{"compound": "gas-phase dissociative ionization e⁻ + BMeBr2 → BMeBr + Br⁺ + 2 e⁻", "method": "B2GP-PLYP-D3(BJ)//ωB97X-D3(BJ)", "remark": "not checked against measurements", "thermochemical threshold energy at 0 K [eV]": 16.01}
{"compound": "bare MgO(100)", "system": "O atom (bonded to C, and to Mg of the surface; accepting an H bond from O) of intact adsorbed acetylacetone (enol), coverage 0.71 per nm²", "method": "r2SCAN ΔSCF on r2SCAN+rVV10 geometries", "remark": "not checked against measurements; at best metastable, as a reacted form is lower; less sure, as electrons probably drifted into a level that the hole pulls down", "core-level O 1s binding-energy shift (relative to O bonded to C in gaseous Hacac) [eV]": -0.14, "final-state (screening) part of the O 1s shift (relative to O bonded to C in gaseous Hacac) [eV]": -0.99}
{"compound": "solid Ga(MeCN)Cl3", "system": "molecular crystal, space group P21/c", "method": "r2SCAN-D4//rev-vdW-DF2", "remark": "the same calculation in rev-vdW-DF2 missed its lab check on differences between like compounds; melting and decomposition are ignored; this method overstates metal-organics' vapor pressures, on average over tenfold", "log10 of the vapor pressure in Pa (25 °C)": -4.0, "log10 of the vapor pressure in Pa (125 °C)": 0.8, "log10 of the vapor pressure in Pa (175 °C)": 2.3, "log10 of the vapor pressure in Pa (225 °C)": 3.6, "sublimation temperature at a vapor pressure of 1 Torr [K]": 441}
{"compound": "reaction of SiF3-OPO(OH)2 (phosphosilicate glass model cluster) with HF in water to break the Si–O bond", "system": "3 further explicit waters, etchant at 1 mol/L, an alternative to the lowest path found, associative path", "method": "ωB97M-V/C-PCM//B3LYP-D4", "remark": "this method missed its lab check; rough, as a constrained structure stands in for a saddle; a structure keeps a stray imaginary mode", "Gibbs energy barrier at 25 °C (largest rise from the reactants or any minimum reached first) [kJ/mol]": 48.8}
{"compound": "gaseous MoH4⁻", "system": "quartet, anion of: molybdenum tetrahydride", "method": "ωB97X-D3(BJ)", "zero-point energy [eV]": 0.521, "lowest harmonic wavenumber [cm-1]": 151, "highest harmonic wavenumber [cm-1]": 1690}
{"compound": "Si–O scission in Si(OH)3-OH by HF(aq)", "system": "3 further explicit waters, etchant at 1 mol/L, associative path", "method": "ωB97M-V/C-PCM//B3LYP-D4", "remark": "this method missed its lab check", "Gibbs energy of the reactant complex relative to the separated reactants (25 °C) [kJ/mol]": 18.2, "Gibbs energy of the first transition state relative to the separated reactants (Si-F forms, 25 °C) [kJ/mol]": 70.6, "Gibbs energy of the first intermediate relative to the separated reactants (adduct, 25 °C) [kJ/mol]": 37.4, "Gibbs energy of the second intermediate relative to the separated reactants (adduct, 25 °C) [kJ/mol]": 19.0, "Gibbs energy of the third transition state relative to the separated reactants (Si-O breaks, 25 °C) [kJ/mol]": 25.2, "Gibbs energy of the product complex relative to the separated reactants (25 °C) [kJ/mol]": -6.3}
{"compound": "Si-O bond breaking by HF(aq) in SiO2 modeled as a Si(OH)3-OSi(OSiH3)3 cluster", "system": "3 further explicit waters, etchant at 1 mol/L, associative path", "method": "LC-ωPBE-D3(BJ)/SMD//B3LYP-D4", "remark": "this method missed its lab check", "Gibbs energy barrier at 25 °C (largest rise from the reactants or any minimum reached first) [kJ/mol]": 63.4, "log10 of the Eyring rate per bond in s⁻¹ (25 °C, 1 mol/L of etchant)": 1.7}
{"compound": "amorphous indium gallium zinc oxide with an atomic ratio of In:Ga:Zn = 10:1:1", "system": "O atom (bonded to 4 In at 2.21 to 2.23 Å), defect-free, quenched sample 4", "method": "LAK on r2SCAN geometries", "remark": "such values missed their lab check; a learned potential made the glass", "quadrupole coupling C_Q of ¹⁷O [MHz]": 2.45}